Within r2SCAN meta-GGA, Cu3PS4 in No. 31 (under biaxial strain of -1% in the (010) plane) is found to have a calculated smallest direct gap of 1.498 eV.